rhombohedral Be3Cd2S2Te3 (space group R3m, rhombohedral) | PET-OMAD-S+D3(BJ) (machine-learned potential) (remark: without LO-TO splitting) | top zone-centre optical mode: 525 cm-1
orthorhombic BiCuO4 (space group Cmmm, orthorhombic), +0.5% (001) biaxial strain | r²SCAN (remark: without LO-TO splitting) | top zone-centre optical mode: 597 cm-1